Computed values

| Compound | Symmetry | Functional | Result |
|---|---|---|---|
| C2H8Li2N8O8 | C2/c | r2SCAN+rVV10 | electric field gradient V_zz at Li 0.108 ×10²¹ V/m²; asymmetry parameter of the electric field gradient at Li 0.95; unsigned quadrupole coupling constant (QCC) of Li 0.104 MHz; highest pure quadrupole resonance frequency of lithium 0.059 MHz; electric field gradient V_zz at C 1.58 ×10²¹ V/m²; asymmetry parameter of the electric field gradient at C 0.06 |
| CrRu6Ga5 | Immm, no. 71 | r2SCAN | electric field gradient V_zz at Cr -0.56 ×10²¹ V/m²; asymmetry parameter of the electric field gradient at Cr 0.68; unsigned quadrupole coupling constant (QCC) of Cr 2.05 MHz; highest pure quadrupole resonance frequency of chromium 1.10 MHz |